DFT results

- AlAuSc₂ [P4/mmm, tetragonal]: r2SCAN imaginary part of the interband dielectric function at 3 eV 11, imaginary part of the interband dielectric function at 5 eV 8.3
- LaTi2Ni2 [I4/mmm]: r2SCAN imaginary part of the interband dielectric function at 0.5 eV 58, imaginary part of the interband dielectric function at 0.75 eV 49, imaginary part of the interband dielectric function at 1 eV 35, imaginary part of the interband dielectric function at 1.25 eV 31, imaginary part of the interband dielectric function at 1.5 eV 23, imaginary part of the interband dielectric function at 2 eV 20
- SnAl₂Pd₅Ca₂ [P4/mbm, tetragonal]: r2SCAN imaginary part of the interband dielectric function at 0.5 eV 64, imaginary part of the interband dielectric function at 0.75 eV 55, imaginary part of the interband dielectric function at 1 eV 37, imaginary part of the interband dielectric function at 1.25 eV 26, imaginary part of the interband dielectric function at 1.5 eV 20, imaginary part of the interband dielectric function at 2 eV 12
- Co₃ScGe₂ [P6/mmm, hexagonal]: r2SCAN imaginary part of the interband dielectric function at 3 eV 12, imaginary part of the interband dielectric function at 5 eV 9.4
- FeMn₃ [Cmcm, orthorhombic]: r2SCAN imaginary part of the interband dielectric function at 0.5 eV 53, imaginary part of the interband dielectric function at 0.75 eV 48, imaginary part of the interband dielectric function at 1 eV 38, imaginary part of the interband dielectric function at 1.25 eV 32, imaginary part of the interband dielectric function at 1.5 eV 30, imaginary part of the interband dielectric function at 2 eV 27
- Au₉Pd₂La₃ [Immm, orthorhombic]: r2SCAN imaginary part of the interband dielectric function at 0.5 eV 84, imaginary part of the interband dielectric function at 0.75 eV 49, imaginary part of the interband dielectric function at 1 eV 37, imaginary part of the interband dielectric function at 1.25 eV 28, imaginary part of the interband dielectric function at 1.5 eV 18, imaginary part of the interband dielectric function at 2 eV 14
- Cu₂SrGe₂ [I4/mmm, tetragonal]: r2SCAN imaginary part of the interband dielectric function at 3 eV 14, imaginary part of the interband dielectric function at 5 eV 8.3
- InRh₂Si [P4/mmm, tetragonal]: r2SCAN imaginary part of the interband dielectric function at 3 eV 12, imaginary part of the interband dielectric function at 5 eV 7.9